HSE06//r²SCAN+rVV10 gives the reaction HCl(g) → HCl(surface, split or whole) on initially clean amorphous HfO2 after adsorption of 5.0 HCl/nm² (1.20 nm² cell) (remark: not checked against measurements; a rebuilt layer, which a real surface needn't reach; one patch of a glass that a learned potential made) a ΔE_r averaged over coverage from 0 to this value of -1.41 eV and a mean differential reaction energy over the coverage step from 2.5 per nm² to this coverage of -1.06 eV.
transition-state theory on optB88-vdW//r²SCAN+rVV10 gives (diisopropylamino)silane adsorbed on clean Ru(0001) (1.01 nm² cell) (remark: not checked against measurements; a lower, reacted state exists) a k_B T² d ln k_des/dT for molecular desorption at 250 °C of 0.94 eV, a base-10 logarithm of the rate constant for desorption of the intact molecule in s⁻¹ at 150 °C of 6.8, a base-10 logarithm of the rate constant for desorption of the intact molecule in s⁻¹ at 250 °C of 9.0, a base-10 logarithm of the rate constant for desorption of the intact molecule in s⁻¹ at 350 °C of 10.4 and a base-10 logarithm of the rate constant for desorption of the intact molecule in s⁻¹ at 450 °C of 11.4.
scalar-relativistic r²SCAN predicts that an isolated system of one neutral rubidium atom and one neutral indium atom (lowest electronic state found, relative to the separate atoms) (remark: not checked against measurements) has an E_int at R = 0.3 Å of 10743.3 eV, an E_int at R = 0.35 Å of 7332.9 eV, an E_int at R = 0.4 Å of 5159.6 eV, an E_int at R = 0.45 Å of 3637.7 eV, an E_int at R = 0.5 Å of 2646.0 eV and an E_int at R = 0.6 Å of 1514.8 eV.
r²SCAN+rVV10//rev-vdW-DF2 gives the reaction AlH3* + RhCl3* → AlH3Cl* + RhCl2* on Rh(111) (remark: the same calculation in rev-vdW-DF2 missed its lab check; the barrier may be far too high, as the path may not begin at the reactant's lowest pose; the slab's lower magnetic state isn't used) an activation barrier from reactants adsorbed at infinite separation of 0.45 eV.
r²SCAN with HSE06 band edges gives a Se-on-O substitution in cubic O3Y2 [Ia-3] (in the growth that favours it most, with chemical potentials relative to the elements of -4.2 eV for Se and -6.46 eV for O) (remark: not checked against measurements) a defect formation energy of the +2 charge state for E_F at the valence band edge of -0.93 eV, a defect formation energy of the 0 charge state for E_F at the valence band edge of 2.83 eV and a formation energy (E_F = E_g/2) of 2.83 eV.
DFT (r2SCAN) gives an In atom (bonded to 5 O; to 6 O without the defect; 3.84 Å from the defect) at interstitial H (charge -1; as H on metal; nearest metals Ga at 1.5 Å, Ga at 2.5 Å, Zn at 2.8 Å, Ga at 3.3 Å and Ga at 3.4 Å) in amorphous InGaZnO4 of low density (5.53 g/cm³) (remark: not checked against measurements; a learned potential made the glass; usually not the lowest form at this charge; includes a lasting rearrangement of the glass; without the cell's charged background, about 0.2 eV higher per unit of positive charge; with the core hole its sign may differ) an In 1s binding energy shift in the initial-state approximation, relative to the In mean in the pristine film of 0.37 eV and an In 1s BE shift (initial state only, same atom, defective minus pristine) of -0.02 eV.
ωB97M-V//PBE0-D3(BJ) predicts that gaseous PtBr4 (remark: a ground state's spin is unsure) has a spin multiplicity of the ground state of 3.
DD-PBE0 predicts that interstitial O in non-crystalline In-Ga oxide of metal ratio In:Ga = 3:1 (at a site where it rests at charge 0 as a peroxide ion, with O bonded to In at 2.13 Å, In at 2.32 Å, In at 2.38 Å, and O bonded to In at 2.14 Å, In at 2.15 Å) (remark: a learned potential made the glass; not checked against measurements, and a related check on crystals missed; a single hole may be bound too weakly; one site in one model; includes a lasting rearrangement of the glass) has an effective two-electron correlation energy (U_eff) of -0.45 eV.
ωB97X-D3(BJ) predicts that gaseous CdMe2 (name: dimethylcadmium) has a distance between the central Cd atom and a coordinating C atom of 2.112 angstrom and a C–Cd–C valence angle of 180 °.
rev-vdW-DF2 predicts that NiCp adsorbed on Al/Ni-terminated NiAl(110) precovered with 0.6 Ni(Cp) per nm² (1.64 nm² cell) (remark: this method missed its lab check on clean surfaces; the clean surface's cell may differ in width) has a change in E_ads with respect to the pristine surface (positive = less strongly bound) of 0.06 eV.
transition-state theory on optB88-vdW//r²SCAN+rVV10 (no better than guessing on published processes) predicts that the initial uptake of tricarbonyl(trimethylenemethane)ruthenium after the inhibitor 2,2,6,6-tetramethyl-3,5-heptanedione (enol) (100 Pa; a layer with a one-molecule gap in each cell wherever it stays) on bare Ru(0001) surface versus a methylated amorphous SiO2 surface used to model SiOCH, with 2.8 Si-CH3 and 1.4 OH per nm² (precursor at 10 Pa) (remark: r2SCAN+rVV10 missed its lab check on sticking probabilities; first steps on ideal surfaces, not a film's selectivity; one patch of a glass that a learned potential made; the slab may have a lower form; this approach missed its lab check on selectivity; uptake on Ru(0001) is rough; uptake on SiOCH may be too low) has a log10(R_Ru(0001)/R_SiOCH) for uptake at 150 °C of 8.2.
DFT (r2SCAN) gives Ta [Im-3m] (in tension along [221], other stresses relaxed) (remark: not checked against measurements; approximate; only a few wavevectors were tested) an ideal strength (true stress, limited by elastic instability) of 22.9 GPa and a relative elongation ΔL/L_0 at the first loss of stability of 21.0 %.
r²SCAN + T-matrix and Boltzmann transport predicts that a S-on-O substitution in rutile GeO2 [P42/mnm] (neutral, 1e20 defects/cm³, 300 K, relaxation-time approximation) (remark: this method missed its lab check) has a frequency below which phonons carry 50% of the heat of 4.0 THz and a phonon mean free path at 50% cumulative thermal conductivity of 48 nm.
PBE0-D3(BJ)//ωB97X-D3(BJ) predicts that gaseous AsO⁻ (triplet, anion of: arsenic monoxide) (remark: the singlet is spin-contaminated, so the true gap is probably about twice this) has an E(singlet) − E(triplet) of 0.24 eV.
ωB97M-V//ωB97X-D3(BJ) predicts that the gas-phase dissociation Hf(NMe2)3(OH)⁺ → Hf(NMe2)2(OH)⁺ + NMe2 (remark: not checked against measurements) has a dissociation energy at 0 K of 2.58 eV.
r²SCAN on r²SCAN+rVV10 geometries predicts that an I atom (bonded to Si of the surface; accepting an H bond from N) of reacted HfI4 (split into HfI3 (on N) and I (on Si)) on amorphous Si3N4 with areal densities of 4.3 × 10¹⁴ NH2/cm² and 4.3 × 10¹⁴ NH/cm² (coverage 0.86 per nm²) (remark: one small patch, and a learned potential made the glass; the surface is metastable, as it has a lower form; other products may be lower) has a ground-state Bader charge of I of -0.58 e, a Q_Bader of I (final state, incl. core-hole charge) of 0.06 e and an increase in the adsorbate's Bader electron population with the core hole (an overestimate of the charge transfer) of 0.29.
hybrid DFT (HSE06) gives a Ni-on-Si substitution in 4H-CSi (4H polytype, charge 0, spin 1, on the hexagonal site of Si, about Cs symmetry, nucleus: Si with 4 C at 1.88 to 1.89 Å, 3.1 Å from the atom with the most spin, mean of 2 alike) (remark: the isotropic part lacks core polarization) a weakest principal silicon-29 hyperfine coupling of -5.52 MHz, a ²⁹Si hyperfine parameter A_2 (principal values ordered by magnitude) of -5.89 MHz and a ²⁹Si A-tensor eigenvalue of greatest magnitude of -7.99 MHz.
RPBE//rev-vdW-DF2 gives surface-mediated loss of the CH3N(CH3)CH2C(CH3)O ligand, Cu(CH3N(CH3)CH2C(CH3)O)* → Cu* + CH3N(CH3)CH2C(CH3)O*, on Al-terminated θ-CuAl2(001) (remark: this method puts whole depositions too far uphill; the surface itself rearranges) a ΔE of reaction with adsorbates at infinite separation of -0.22 eV.
PBE0-D3(BJ)//ωB97X-D3(BJ) gives gaseous Te(iPr) (name: isopropyltellurium) (remark: not checked against measurements) an anion VDE of 1.72 eV.
rev-vdW-DF2 gives Mo_Nb in Nb(110) (site depth 4.6 Å) (remark: this method missed its lab check on pure metals) a Mo_Nb defect formation energy with chemical potentials from solid Mo and solid Nb of -0.27 eV.
DFT (r2SCAN) predicts that D019 Al3Y(0001) roughened by 0.5 monolayer of its own atoms on random lattice sites (mean of 2 samples, 137 Å² surface cell) (remark: not checked against measurements) has a k∥-conserving fraction of electron reflection of 0.49 and an interband reflection probability of electrons of 0.39.
scalar-relativistic ωB97M-V gives an isolated system of one neutral cobalt atom and one neutral ruthenium atom (lowest electronic state found, spin-unrestricted) (remark: unlike r2SCAN's) a twice the total spin projection (2S_z) at 0.6 Å of 1, a twice the total spin projection (2S_z) at 0.9 Å of 1 and a twice the total spin projection (2S_z) at 1.5 Å of 1.
CCSD(T)//ωB97X-D3(BJ) gives the gas-phase ion-pair formation e⁻ + HfCl(OMe)2 → HfCl(OMe)⁺ + OCH3⁻ + e⁻ (remark: not checked against measurements) a thermodynamic energy threshold E_thr at 0 K of 10.46 eV.
DFT (r2SCAN) gives amorphous In-Ga-O (In:Ga = 1:5) containing one interstitial O2 molecule (charge -1, as a superoxide ion, with O bonded to no metal, and O bonded to Ga at 2.06 Å, In at 2.29 Å) (remark: a learned potential made the glass) an O–O bond length of 1.324 angstrom, an ω_max of the defect (harmonic, host fixed) of 1160 cm^-1 and an avg. Bader charge per atom of that O of -0.39 e.
transition-state theory on rev-vdW-DF2//r²SCAN+rVV10 predicts that the reaction [C2H6N]* + HfCp2Cl2 → Cl* + [C2H6N]Hf(C5H5)2Cl (HfCp2Cl2 = dichlorobis(cyclopentadienyl)hafnium) at a full inhibitor layer of bis(dimethylamino)dimethylsilane (bound by SiMe2(NMe2)2 → SiC4H12N* + C2H6N*; 1.3 per nm²) on clean W(110) (1.48 nm² cell, gas at 10 Pa) (remark: not checked against measurements; from a constrained structure, not a true saddle; with estimated vibrations) has a log10 of the net rate per site in s⁻¹ at 150 °C, ignoring competing reactions of -19.0, a log10 of the net rate per site in s⁻¹ at 250 °C, ignoring competing reactions of -15.8 and a log10 of the net rate per site in s⁻¹ at 350 °C, ignoring competing reactions of -13.5.
harmonic transition-state theory on r²SCAN+rVV10//rev-vdW-DF2 gives the splitting of an adsorbed N2 molecule into 2 N adatoms on F-precovered Ir(211), F coverage 11.0 nm⁻² (1.09 nm² cell) (remark: the same calculation in rev-vdW-DF2 missed its lab check on clean surfaces' barriers; the layer rearranges into a higher form than its reference, and a lower one may exist; the barrier may be too high, as the path starts above the reactants' lowest state) a lg(k_fwd/s⁻¹) at 200 °C of -9.3, a lg(k_fwd/s⁻¹) at 300 °C of -5.6, a lg(k_fwd/s⁻¹) at 400 °C of -3.0 and a log10 of the reverse rate constant in s⁻¹ at 300 °C, per site at unit coverages of 10.4.
ωB97M-V without VV10//ωB97X-D3(BJ) gives gaseous TaOBr (name: bromooxotantalum) (remark: a ground state's spin is unsure) a total dipole moment of 3.46 D.
ωB97M-V//ωB97X-D3(BJ) gives the gas-phase dissociative electron attachment e⁻ + CrO2 → CrO + O⁻ (remark: not checked against measurements; unsure, as CCSD(T) disagrees; the double hybrid and the other functionals disagree) a thermodynamic energy threshold E_thr at 0 K of 3.58 eV.
rev-vdW-DF2 predicts that Al in place of one Si atom 2.7 Å below the Si-terminated hexagonal MoSi2(10-11) surface (remark: this method missed its lab check on pure metals) has an Al_Si defect formation energy with chemical potentials from solid Al and solid Si of 0.06 eV and a seg. energy (ref. like site at depth 4.5 Å, negative favors this site) of -0.01 eV.
ωB97M-V//r²SCAN+rVV10 predicts that acetylacetone (enol) adsorbed on bare bixbyite In2O3(111) (coverage 0.56 per nm², intact) (remark: at best metastable, as a reacted form is lower in r2SCAN+rVV10) has an adsorption energy, defined as E(adsorbate/surface) − E(surface) − E(free adsorbate) of -2.07 eV.
HISS predicts that H interstitial in amorphous Ga2O3 (180-atom sample no. 6) (remark: a learned potential made the glass; the activation energy is too high, to judge by measurements; the highest saddle's energy is only estimated) has a percolation barrier for migration, referenced to the deepest site, charge +1 of 1.75 eV.
r²SCAN+rVV10//rev-vdW-DF2 gives solid Al(C7H11N2)(Me)2 (C7H11N2 has SMILES CN(C)Cc1ccc[n-]1) (molecular crystal, space group P21/c, 4 formula units per primitive cell) (remark: the same calculation in rev-vdW-DF2 missed its lab check on differences between like compounds) an energy of sublimation in the static-lattice approximation of 100.6 kJ/mol and a latent heat of sublimation at 298 K, estimated by subtracting 2RT from the static energy of 95.6 kJ/mol.